Calculated properties

1. bare W(110), surface W atom (bonded to 10 W, and to Ti and I of the adsorbate; level with the adsorbate-free surface's top heavy atom; one of 4 alike) beside reacted TiI4 (split into I3Ti (on W) and I (on W)), coverage 0.88 per nm²: RPBE ΔSCF on r2SCAN+rVV10 geometries (remark: its lab check passed, but had no case like this; other products may be lower) W 4f7/2 core-level binding energy (CLBE, Fermi-level reference, aligned to one measured peak) 31.12 eV, W 4f7/2 relative binding energy (substrate line set to zero) -0.27 eV